Computed values

At the r²SCAN level, NaPbInF6 (space group No. 102) shows an energy separation ΔE to the next valence band of 0.00 eV. According to r²SCAN, Zr4Ru5Al (space group No. 123) has a λ at the reflectance dip of 620 nm and a R_min at the reflectivity dip of 49 %. At the r²SCAN level, PrRhIn5 (space group No. 123) shows a 5p orbital population per In atom (occupied states) of 1.9 and an indium 5p band centre (filled states only, Fermi level at zero) of -3.16 eV. At the r²SCAN level, Sc4BBi2 (space group I4/mmm) shows a real permittivity ε′ at 633 nm of 5.5 and an Im(ε) at 633 nm of 13.